First-principles data

With DFT (PBEsol), we obtain for CaZn$_2$As$_2$ (P-3m1) (-3% equibiaxial strain in (0001)) (remark: doubtful) an electron band mass of 0.30 m₀.

Calculations on Ga$_2$SSe$_2$ (Cc) with DFT (LDA) yield an electron band mass of 0.17 m₀.

Calculations on Ba$_2$HgSOBr$_2$ (Cm) with mBEEF yield an electron band mass of 0.73 m₀.

Calculations on In$_3$GaP$_3$Sb (R3m) with DFT (r2SCAN) yield an electron band mass of 0.06 m₀.

Calculations on HgSc4As4S (No. 160) with r²SCAN+D3(BJ) yield an electron band mass of 0.42 m₀.

Calculations on Na3ReO4 (I-42m) with DFT (LDA) yield an electron band mass of 2.54 m₀.

Calculations on CuGePO (R3m) with DFT (r2SCAN) yield an electron band mass of 0.19 m₀.

With DFT (LDA), we obtain for CaTlO$_6$Cl (P312) an electron band mass of 0.42 m₀.

Calculations on CsRbMg$_2$Cl$_6$ (Fm-3m) with DFT (r2SCAN) yield an electron band mass of 0.38 m₀.

With WC, we obtain for Pb$_5$S$_2$Se$_3$ (I4/mmm) (remark: doubtful: the gap is so narrow that the bands may be inverted) an electron band mass of 0.12 m₀.

With DFT (r2SCAN), we obtain for ScYTa2O8 (P2) (remark: doubtful: two programs disagree under PBEsol) an electron band mass of 2.51 m₀.

Calculations on Li3CuCl4 (R3m) with DFT (LDA) yield an electron band mass of 0.42 m₀.

Calculations on LiTl$_2$GaF$_6$ (P-3m1) with DFT (PBEsol) yield an electron band mass of 0.57 m₀.

Calculations on Li$_2$SOH$_2$ (Pmn2$_1$) with DFT (LDA) yield an electron band mass of 0.52 m₀.

Calculations on GaAsS3Se (P1) with DFT (r2SCAN) yield an electron band mass of 0.80 m₀.

With mTASK, we obtain for Li$_2$LaScTe$_4$ (P2/m) (remark: doubtful) an electron band mass of 0.57 m₀.